DFT results

We ran r2SCAN on WMo (space group Cmme) (+1% (100) biaxial strain) and found that its near-Fermi-level density of states (DOS, window half-width ≈ 0.2 eV) is 0.485 states/eV per atom, its Fermi velocity averaged over the Fermi surface is 7.618 10⁵ m/s and its mean in-plane normal stress in the tension-positive convention is 5.261 GPa.
We ran PBE on NiAgCu4Al2 (space group R3m) (uniaxial [11-20] strain of +0.8%) and found that its near-Fermi-level density of states (DOS, window half-width ≈ 0.2 eV) is 0.317 states/eV per atom, its strain energy per atom is 0.155 meV atom⁻¹ and its uniaxial stress (tension positive) is 0.610 GPa.
When La2AlAs3 (space group P-6m2) (using the Y2AlAs3 cell parameters) is calculated with PBE+SOC, the near-Fermi-level density of states (DOS, window half-width ≈ 0.2 eV) is 0.596 states/eV per atom.
We ran PBE on LiMgPt4 (space group P-6) and found that its near-Fermi-level density of states (DOS, window half-width ≈ 0.2 eV) is 0.461 states/eV per atom.
When RuNi2Si6 (space group P-3m1) is calculated with r2SCAN, the near-Fermi-level density of states (DOS, window half-width ≈ 0.2 eV) is 0.227 states/eV per atom.
When AgCuAl (space group P3m1) (P = 3 GPa) is calculated with MS2, the near-Fermi-level density of states (DOS, window half-width ≈ 0.2 eV) is 0.299 states/eV per atom and the Fermi velocity averaged over the Fermi surface is 9.272 10⁵ m/s.
We ran PBE on LiCe2ZnIn2 (space group P-6m2) and found that its near-Fermi-level density of states (DOS, window half-width ≈ 0.2 eV) is 1.810 states/eV per atom, its spin polarisation of the electronic states near the Fermi level is 64.53 % and its maximum atom-resolved spin moment is 0.775 μ_B.
When Ni2Cu2In3Sn (space group Pmm2) (using the Au2Cu2In3Sn cell parameters) is calculated with PBE, the near-Fermi-level density of states (DOS, window half-width ≈ 0.2 eV) is 0.586 states/eV per atom.
When MnCo3Ni (space group R3m) (at 6 GPa) is calculated with PBEsol, the near-Fermi-level density of states (DOS, window half-width ≈ 0.2 eV) is 1.321 states/eV per atom, the spin polarisation of the electronic states near the Fermi level is -22.29 % and the maximum atom-resolved spin moment is 1.528 μ_B.
When InGaNSb (space group Pmc21) (+2% uniaxial strain along [001]) is calculated with r2SCAN, the near-Fermi-level density of states (DOS, window half-width ≈ 0.2 eV) is 0.098 states/eV per atom, the strain energy per atom is 3.406 meV atom⁻¹ and the uniaxial stress (tension positive) is 2.596 GPa.
We ran r2SCAN on Au2O2Se (space group I4/mmm) (remark: doubtful) and found that its near-Fermi-level density of states (DOS, window half-width ≈ 0.2 eV) is 0.802 states/eV per atom.
We ran PBEsol on FeNiTe2 (space group P-3m1) (-3.6% (11-20) biaxial strain) and found that its near-Fermi-level density of states (DOS, window half-width ≈ 0.2 eV) is 0.896 states/eV per atom, its Fermi velocity averaged over the Fermi surface is 3.212 10⁵ m/s, its strain energy per atom is 32.08 meV atom⁻¹ and its mean in-plane normal stress in the tension-positive convention is -8.718 GPa.
When PtNiGeSi (space group Pmn21) (uniaxial [001] strain of +1.6%, laterally clamped) is calculated with PBEsol, the near-Fermi-level density of states (DOS, window half-width ≈ 0.2 eV) is 0.280 states/eV per atom, the strain energy per atom is 2.613 meV atom⁻¹ and the uniaxial stress (tension positive) is 3.685 GPa.
We ran WC on VTi2ZrN4 (space group P2/m) and found that its near-Fermi-level density of states (DOS, window half-width ≈ 0.2 eV) is 0.440 states/eV per atom, its spin polarisation of the electronic states near the Fermi level is 0.54 % and its maximum atom-resolved spin moment is 0.759 μ_B.
We ran PBE+D3(BJ) on Ag2MnSiO4 (space group P-3m1) (+1.5% (0001) biaxial strain) and found that its near-Fermi-level density of states (DOS, window half-width ≈ 0.2 eV) is 0.218 states/eV per atom, its spin polarisation of the electronic states near the Fermi level is -62.19 %, its maximum atom-resolved spin moment is 2.583 μ_B, its strain energy per atom is 6.080 meV atom⁻¹ and its mean in-plane normal stress in the tension-positive convention is 5.172 GPa.
When PdCo2 (space group I4/mcm) is calculated with PBEsol (remark: doubtful), the near-Fermi-level density of states (DOS, window half-width ≈ 0.2 eV) is 1.224 states/eV per atom.
When WTiSi2 (space group Pmc21) (uniaxial [010] strain of +1.5%) is calculated with r2SCAN, the near-Fermi-level density of states (DOS, window half-width ≈ 0.2 eV) is 0.661 states/eV per atom, the strain energy per atom is 3.347 meV atom⁻¹ and the uniaxial stress (tension positive) is 5.143 GPa.
When NiSc (space group Pm-3m) is calculated with PBEsol, the near-Fermi-level density of states (DOS, window half-width ≈ 0.2 eV) is 0.640 states/eV per atom and the Fermi velocity averaged over the Fermi surface is 6.203 10⁵ m/s.
When MoRu3 (space group P-6m2) (+1.5% uniaxial strain along [11-20]) is calculated with PBE, the near-Fermi-level density of states (DOS, window half-width ≈ 0.2 eV) is 0.982 states/eV per atom, the Fermi velocity averaged over the Fermi surface is 4.604 10⁵ m/s, the strain energy per atom is 3.031 meV atom⁻¹ and the uniaxial stress (tension positive) is 5.033 GPa.
We ran PBE on Ir2Cu (space group I4/mcm) (+2% (001) biaxial strain) and found that its near-Fermi-level density of states (DOS, window half-width ≈ 0.2 eV) is 1.220 states/eV per atom.
We ran PBE on Ni3Pd (space group Fm-3m) and found that its near-Fermi-level density of states (DOS, window half-width ≈ 0.2 eV) is 1.564 states/eV per atom, its Fermi velocity averaged over the Fermi surface is 2.422 10⁵ m/s, its spin polarisation of the electronic states near the Fermi level is -68.09 % and its maximum atom-resolved spin moment is 0.697 μ_B.
When RhFe (Pm-3m) is measured, the ordered moment is 3.17 μB (CsCl type, for Fe, ferromagnetic state above 320 K, near-equiatomic). We ran WC on CsCl-type RhFe and found that its near-Fermi-level density of states (DOS, window half-width ≈ 0.2 eV) is 0.947 states/eV per atom, its Fermi velocity averaged over the Fermi surface is 3.049 10⁵ m/s, its spin polarisation of the electronic states near the Fermi level is -77.93 % and its maximum atom-resolved spin moment is 3.208 μ_B.
When ThSi2 (thorium disilicide) (space group Fm-3m) is calculated with r²SCAN+SOC, the near-Fermi-level density of states (DOS, window half-width ≈ 0.2 eV) is 0.689 states/eV per atom and the relative energy vs. the I41/amd polymorph is 850.9 meV atom⁻¹.
We ran PBE on cubic scandium nitride (using the HfN cell parameters) and found that its near-Fermi-level density of states (DOS, window half-width ≈ 0.2 eV) is 0.021 states/eV per atom, its isotropic shear modulus μ (Hill approximation) is 149.3 GPa, its E_VRH is 354.4 GPa, its c11 is 359.2 GPa, its c12 is 103.4 GPa and its c44 is 165.6 GPa.